DFT results

According to HSE06, cubic Laves phase Al2La (Fd-3m) (remark: not checked against measurements) has a total Fermi surface area, summed over both spins of 19.1 Å⁻², a Fermi velocity averaged over the Fermi surface of 4.94 ×10⁵ m/s and a N(EF) of 0.661 states/(eV atom).
According to ωB97M-V/SMD//B3LYP-D4, Si–Si scission by aqueous HF/H3O⁺ in Si(SiH3)2(OH)-SiH3 (Si cluster model) (3 further explicit waters, etchant at 1 mol/L, its parts already together, associative path) (remark: this method missed its lab check) has an electronic energy of the reactant complex relative to the isolated reactants of -34.6 kJ/mol, an electronic energy ΔE of transition state 1 (3 hydrogen transfers and Si–F bond formation) referenced to the free reactants of 15.8 kJ/mol, a ΔEel(separated reactants → intermediate adduct) of 9.6 kJ/mol and an electronic energy of the second transition state relative to the separated reactants (Si-Si breaks and 2 H transfers) of 51.1 kJ/mol.
At the rev-vdW-DF2//r2SCAN+rVV10 level, the etch step (*N)2SiF2 + FNO(g) → (*N)SiF3 + *N(NO) (FNO breaking the Si-N back bond; once the site has reacted with 1 HF; the site also has a dative bond to *NH2) on β-Si3N4(0001) with 6.0 NH2 and 6.0 NH per nm² (1.50 nm² cell) (remark: not checked against measurements) shows an adsorption energy before reaction (negative if bound) of -0.41 eV and a reaction energy from the separated reactants to the product of -0.53 eV.
At the PBEsol level, aluminum atoms randomly occupying lutetium lattice sites in cubic Al3Lu (Pm-3m) (5.8 per 100 lattice sites, or 23% of the Lu sites) shows a volumetric mass density of 5.17 g/cc and a relative volume difference from the pristine crystal with the same number of sites (uncertain by 0.5 percentage points or more) of -1.4 %.
At the HSE06 (relaxed in HSE06) level, V_O in amorphous Ga-Zn-O (Ga:Zn = 1:5 at. ratio) (150-atom sample no. 1) (remark: a learned potential made the glass; not checked against measurements; the highest saddle's energy is only estimated) shows a percolation threshold energy for long-range hopping above the most stable site, charge state +2 of 1.42 eV.
At the HSE06 on r2SCAN geometries level, an O atom (bonded to 3 In and 1 Zn at 1.88 to 2.33 Å) in a-InGaZnO4 model prepared by cooling at 270 K/ps (defect-free, quenched sample 6) (remark: such values missed their lab check; a learned potential made the glass) shows a ¹⁷O quadrupolar coupling constant C_Q of 2.48 MHz.
At the transition-state theory on r2SCAN+rVV10 level, the reaction Zr(NMe2)4 → Zr(NMe2)3* + NMe2* (Zr(NMe2)4 = tetrakis(dimethylamido)zirconium) at a full inhibitor layer of acetic acid (bound by AcOH → C2H3O2* + ½ H2; 6.7 per nm²), less one molecule per cell, on clean (111) surface of copper (1.48 nm² cell, gas at 10 Pa) (remark: not checked against measurements; a higher saddle may lie on the way; the inhibitors move aside, over an unknown barrier; the product can fall back, so it assumes a further step that takes 1 s; the top may be a constrained point on the way into the layer; with estimated vibrations) shows a log10 of the site-normalised net rate (s⁻¹) at 150 °C, parallel reactions not considered of -2.5, a log10 of the site-normalised net rate (s⁻¹) at 250 °C, parallel reactions not considered of -5.4 and a log10 of the site-normalised net rate (s⁻¹) at 350 °C, parallel reactions not considered of -7.3.
At the ωB97M-V//ωB97X-D3(BJ) level, gaseous SnH2(NMe2) (name: (dimethylamido)dihydridotin) shows a Sn 5p component of the MO hosting the attached electron after geometry relaxation of the anion of 61 %, a Sn 5s component of the MO hosting the attached electron after geometry relaxation of the anion of 21 %, a H 1s component of the MO hosting the attached electron after geometry relaxation of the anion of 13 % and an rms radius of the anion orbital holding the extra electron after geometry relaxation of 1.9 Å.
At the PBE0-D3(BJ)/SMD//B3LYP-D4 level, the aqueous cleavage of the Si-N bond of SiH2(NH2)-NHSiH3 (a cluster model of hydrogen-rich nitride or polysilazane) by OH⁻ (3 further explicit waters, etchant at 1 mol/L, associative path) (remark: this method missed its lab check; the change with temperature is unreliable; ωB97M-V's Si-N barriers are far below those from measured etch rates) shows a per-bond log10 TST rate (rate in s⁻¹) for 1 M etchant at T = 80 °C of 3.7.
At the r2SCAN level, a Zn atom (with a share of the trapped electrons; neighbours O at 1.93, 1.97 and 2.10 Å; nearest metal Zn at 2.44 Å; 2.42 Å from the defect) at interstitial H (charge -1; as a hydroxyl; nearest metals Ga at 2.4 Å, Zn at 2.4 Å, Zn at 2.7 Å, Zn at 3.1 Å and Zn at 3.2 Å) in amorphous Ga-Zn oxide (Ga:Zn = 1:1) (remark: not checked against measurements; a learned potential made the glass; metals trap two of the electrons, and in HSE06 such forms are almost never as stable as charge +1; includes a lasting rearrangement of the glass; without the cell's charged background, about 0.2 eV higher per unit of positive charge; with the core hole its sign may differ) shows a Zn 1s binding energy shift without final-state effects, relative to the Zn average in the defect-free film of 1.05 eV and an initial-state ΔBE(Zn 1s) vs. the same atom without the defect of 0.64 eV.
According to r2SCAN+rVV10, the band of the Si-O stretch of OH bonded to Si (mixed with the bend of OH bonded to Si; motion of the slab's own bonds; one mode per cell) on amorphous SiO2 with 2.1 OSiMe3/nm² and 2.1 OH/nm² (1.5 nm² cell) (remark: such values missed their lab check in r2SCAN+rVV10; one small patch, and a learned potential made the glass) has a band position (harmonic approximation) of 917 cm^-1.
According to PBEsol ΔSCF on r2SCAN+rVV10 geometries, an N atom (in C4H12NSi; bonded to 2 C and Si, and to Al of the surface) of reacted SiMe2(NMe2)2 (split into C4H12NSi (on Al and N) and C2H6N (on Al)) on bare AlN (10-10) substrate (coverage 1.08 per nm²) (remark: not checked against measurements; other products may be lower) has a N 1s XPS chemical shift vs. N bonded to 2 C and one Si in gas-phase BDMADMS of 0.88 eV.
According to r2SCAN on r2SCAN+rVV10 geometries, a surface O atom (bonded to 2 Hf; level with the surface's top heavy atom; one of 3 alike) of bare monoclinic-phase HfO2 (-111) substrate has a Bader charge on O in the ground state of -1.20 e and a net Bader charge of the core-ionized oxygen atom, core-hole charge included of -0.72 e.
According to ωB97M(2)//PBE0-D3(BJ), the gas-phase reaction MgCp2(SMe2) → MgCp2 + Me2S (remark: not checked against measurements) has a bond dissociation enthalpy at 298 K of 13.5 kJ/mol.
At the HSE06 level, a Si dangling bond (backed by one Ge, one O and one Si) with Sb in place of the Si near the interface of HfO2/SiO2 on Si0.75Ge0.25(001) strained to Si (0.6 Å into the Si0.75Ge0.25 from interface 1, the upper (001) face of Si0.75Ge0.25 against SiO2) (remark: one site in one model) shows a net spin polarization N↑ − N↓ in charge state -2 of 0.00 Bohr magnetons, a shortest interatomic distance from the Sb atom to a bonded neighbour, Si, charge state -2 of 2.519 Å and an intrinsic atomic orbital (IAO) partial charge of Sb in charge state -2 of -0.17 e.
According to ωB97M-V//ωB97X-D3(BJ), the gas-phase ion-pair dissociation e⁻ + SiOBr → SiO⁺ + Br⁻ + e⁻ (remark: not checked against measurements) has a 0 K thermochemical limit for the reaction of 9.31 eV.
At the LAK on r2SCAN geometries level, an O atom (bonded to 1 In, 2 Ga and 1 Zn; 3.68 Å from the defect) at an O vacancy holding one H (charge +1; as H on metal; the missing O was bonded to 2 In and 1 Zn; nearest metals In at 1.9 Å, Zn at 2.3 Å, In at 2.6 Å, Ga at 2.9 Å and Ga at 3.3 Å) in amorphous In-Ga-Zn-O (In:Ga:Zn = 3:2:1) (remark: such values missed their lab check; a learned potential made the glass; includes a lasting rearrangement of the glass) shows a ¹⁷O quadrupolar coupling constant C_Q of 3.12 MHz.
At the PBEsol level, hexagonal MgNi6Ge6 (P6/mmm) (r2SCAN structure) shows a ballistic-limit conductance per cross-sectional area, current crossing the (0001) plane of 0.827 ×10¹⁵ S/m², a ballistic-limit conductance per cross-sectional area, current crossing the (10-10) plane of 0.453 ×10¹⁵ S/m², a ballistic-limit conductance per cross-sectional area, current crossing the (11-20) plane of 0.453 ×10¹⁵ S/m² and a ballistic-limit conductance per cross-sectional area, current crossing the (10-11) plane of 0.564 ×10¹⁵ S/m².
At the rev-vdW-DF2 level, the reaction SiN(C(CH3)(NCH3))(CH3)* → Me-amd* + Si* on Si-terminated MnP-type RhSi(011) (axes b < a < c) (Me-amd: N,N'-dimethylacetamidinate) shows a nitrogen-silicon distance in the activated complex (bond being broken) of 2.18 Å, a ν‡ (magnitude of the imaginary frequency, fixed slab) of 118 cm^-1, a transition-state net Bader charge of the adsorbate of -0.09 e and a ΔZPE‡ (forward) of -0.04 eV.
At the PBEsol on r2SCAN geometries level, [010](101) slip in orthorhombic iridium monosilicide (Pnma) (between atomic planes 1.69 Å apart, axes b < a < c) (remark: not checked against measurements) shows an unstable stacking-fault energy, relaxed only along the normal of 1466 mJ/m².
According to unimolecular rate theory on ωB97M(2)//PBE0-D3(BJ), gaseous H2O (10 Pa in 100 Pa of N2) (remark: the same calculation in ωB97M-V missed its lab check on main-group rates) has a log k upper limit (base 10, k in s⁻¹) for total one-step unimolecular decomposition at 100 °C of -60.2, a log k upper limit (base 10, k in s⁻¹) for total one-step unimolecular decomposition at 200 °C of -45.7, a log k upper limit (base 10, k in s⁻¹) for total one-step unimolecular decomposition at 300 °C of -36.3 and a log k upper limit (base 10, k in s⁻¹) for total one-step unimolecular decomposition at 400 °C of -29.6.
At the HSE06+rVV10 on r2SCAN+rVV10 geometries level, one Li atom on free-standing monolayer h-BN with a divacancy (where it lands, in a periodic sheet of 70 atoms) shows a highest occupied molecular orbital (HOMO) energy with respect to the vacuum on the atom's side of the sheet of -6.04 eV and a LUMO energy relative to the vacuum level on the atom's side of -3.88 eV.
According to ωB97M-V//ωB97X-D3(BJ), gaseous AsO2 (name: arsenic dioxide) (remark: not checked against measurements; spin-contaminated) has an IE_v of 11.38 eV.
At the r2SCAN level, GaAs (F-43m) with Cd replacing 3.12% of the Ga atoms (6.9×10²⁰ cm⁻³) (periodic array of neutral dopants, at the undoped r2SCAN lattice) (remark: not checked against measurements) shows a calculated lattice-strain contribution to the doping-induced band gap change of -0.051 eV.
According to ωB97X-D3(BJ), the formation of MoH2Cl4 from MoCl4 and H2 by gas-phase oxidative addition has a transition-state entropy at 298 K and 1 bar (relative to the separated reactants, singlet path) of -126.2 J/(mol K) and a zero-point contribution to the transition-state enthalpy (relative to the separated reactants, singlet path) of 18.1 kJ/mol.
According to PBEsol, wurtzite-structure GaN containing 8.33 at.% calcium and 8.33 at.% silicon relative to total cations ((0001) film at +2% biaxial strain, one quasi-random Ga40Ca4Si4N48 cell) (remark: not checked against measurements) has a longitudinal bulk acoustic wave velocity along the c axis, open circuit of 7.45 km/s.
At the rev-vdW-DF2 level, PH2 adspecies on the Si termination of CoSi2(111) shows a shortest P-Co distance (adsorbate P, surface Co) of 2.18 Å, a shortest P-Si distance (adsorbate P, surface Si) of 2.24 Å and a P–H bond length in the adsorbate of 1.42 Å.
According to r2SCAN, ZrB2 (P6/mmm) (AlB2-type structure, in shear on (0001) along [2-1-10], other stresses relaxed) has an interatomic distance of the most elongated Zr-B neighbor pair at 17.5% applied shear strain of 2.798 Å and an interatomic distance of the most elongated Zr-B neighbor pair at 21% applied shear strain of 2.858 Å.
At the B2GP-PLYP-D3(BJ)//ωB97X-D3(BJ) level, the gas-phase dissociation BMe3(PH3) → BMe3 + PH3 (remark: not checked against measurements) shows a bond strength (BDE, 0 K) of 0.06 eV.
At the PBEsol ΔSCF on r2SCAN geometries level, a Ti atom (bonded to 5 N at 2.05 to 2.13 Å and 1 O at 2.12 Å; bonded to the added O; 2.2 Å into the electrode from the electrode's outer plane) at O on N's site (in the electrode's outer plane) in a stack of monoclinic HfO2(010) sandwiched between TiN(001) electrodes (remark: atoms' shifts narrowly missed their lab check; one small model of the interface; the stack has a lower, rebuilt form) shows a Ti 2p3/2 XPS peak position in binding energy (EF = 0, calibrated to one measured peak) of 455.43 eV, a Ti 2p BE shift vs. the mean BE inside the defect-free electrode of -0.09 eV, an initial-state component of the Ti 2p binding-energy shift, referenced to the average peak position inside the electrode in the defect-free structure of -0.05 eV and a Ti 2p CLS, final-state part (ref. electrode interior mean, no defect) of -0.04 eV.
According to RPBE//r2SCAN+rVV10, the ligand transfer F* + SiCl2(CH3)2 → Cl* + SiFCl(CH3)2, which hands Cl to a top Mg atom (originally bonded to 5 F) on MgF2(110) (1.58 nm² cell) (remark: r2SCAN+rVV10 missed its lab check on barriers) has an intrinsic barrier from the adsorbed state of 0.92 eV, an energy of the TS referenced to the separated reactants of 0.89 eV and an ETS − E_products(ads) of 0.48 eV.
At the r2SCAN on r2SCAN+rVV10 geometries level, a free-standing ZrO2 slab (parent phase: tetragonal P42/nmc, orientation: (101), cation layers: 6) (indexed on a 3.6 × 3.6 × 5.2 Å cell, bare, doped with 1 Si for Zr per 45 Å² cell, dopants in the middle layers) (remark: not checked against measurements) shows a Si solution energy E_sol (α-cristobalite as source, monoclinic ZrO2 as by-product) of 0.965 eV per Si and a size of the change in the vacuum-level discontinuity caused by doping of 0.09 eV.